Computed values

Crystal  System  Theory  Remark  Result
amorphous HfO2 between W(110) electrodes with 6.2 more O per nm²  W atom (bonded to 2 O at 2.04 to 2.09 Å and 8 W at 2.64 to 3.26 Å; in the electrode's outer plane) in a stack  LAK ΔSCF on r2SCAN geometries  atoms' shifts narrowly missed their lab check; one small model of the interface; the stack has a lower, rebuilt form  tungsten 4f7/2 photoelectron binding energy E_b below the Fermi level, calibrated to one experimental reference line 31.52 eV; W 4f core-level shift relative to the mean binding energy inside the electrode 0.36 eV
bare W(110)  surface W atom (bonded to 10 W, and to C and W of the adsorbate; level with the adsorbate-free surface's top heavy atom; one of 2 alike) beside the adsorbed product of the step W(CO)6 → W(CO)5* + CO*, coverage 0.88 per nm²  r2SCAN ΔSCF on r2SCAN+rVV10 geometries  its lab check passed, but had no case like this; the product may have lower forms  binding energy of the W 4f7/2 photoemission line (zero at the Fermi level, calibrated using one measured line) 31.18 eV; W 4f7/2 CLS relative to the substrate component -0.21 eV; initial-state contribution to the W 4f7/2 core-level shift relative to the substrate peak -0.14 eV; W 4f7/2 core-level shift from the substrate line (final-state part only) -0.07 eV
bare Si(100) slab with p(2×2) dimer buckling  W atom (in Cl2OW; bonded to O and 2 Cl, and to Si of the surface) of reacted WOCl4 (split into Cl2OW (on Si) and 2 × Cl (on Si)), surface concentration Γ = 0.85 nm⁻²  PBEsol ΔSCF on r2SCAN+rVV10 geometries  its lab check passed, but had no case like this; its calibration, in a metal, may not carry over; other products may be lower; less sure, as electrons probably drifted into a level that the hole pulls down; less sure for a transition metal in a compound  binding energy E_b of the tungsten 4f7/2 level with respect to the vacuum level of the surface without adsorbates (calibrated to one measured line) 37.64 eV
clean RuAl(110)  W atom (in C4O4W; bonded to 4 C, and to 2 Ru and Al of the surface) of reacted W(CO)6 (split into C4O4W (on Al and Ru) and 2 × CO (on Ru)), surface concentration Γ = 1.00 nm⁻²  r2SCAN ΔSCF on r2SCAN+rVV10 geometries  its lab check passed, but had no case like this; its calibration, in a metal, may not carry over; other products may be lower; less sure for a transition metal in a compound  binding energy of the W 4f7/2 photoemission line (zero at the Fermi level, calibrated using one measured line) 30.86 eV